{"compound": "YPd3S4", "space_group": "Pm-3n", "method": "r2SCAN+rVV10", "bulk modulus [GPa]": 120}
{"compound": "tetragonal ordered Mg0.875Cd0.0625Zn0.0625O", "space_group": "P4/mmm", "method": "r²SCAN", "bulk modulus [GPa]": 166}